Computed values

We ran PET-MAD, by classical dynamics at 300 K on ZrPtGe (F-43m) (temperature: 1200) and found that its linear expansion coefficient α at 300 K from uMLIP molecular dynamics is 9.1 ppm/K.